Computed values

Q: What does DFT-PBEsol give for Be2Si2PSb3 (C2, No. 5)?
A: The lowest optical-branch frequency at the BZ center (negative for an imaginary mode) is 86.05 cm^-1.

Task: estimate the PET-MAD-S 1.6 (machine-learned potential) result for SrMgSi3 (I-4m2).
Answer: lowest optical-branch frequency at the BZ center (negative for an imaginary mode) 87.01 cm^-1